| Crystal | System | Method | Remark | BE(O 1s) relative to E_vac of the surface prior to adsorption (single-line experimental calibration) [eV] | O 1s binding energy shift relative to the substrate peak [eV] |
|---|---|---|---|---|---|
| hydroxylated monoclinic HfO2(001), with 7.6 bridging OH per nm² | O atom (in C7H12HfNO; bonded to H and Hf, and to Hf of the surface) of the adsorbed product of the step O-Hf(C5H5)(NMe2)2* + H2O → O-Hf(C5H5)(NMe2)(OH)* + HNMe2 (earlier: HfCp(NMe2)3 binds at O-H and loses NMe2 as HNMe2), coverage 0.95 per nm² | PBEsol ΔSCF on r²SCAN+rVV10 geometries | its lab check passed, but had no case like this; the product may have lower forms | 536.82 | 1.42 |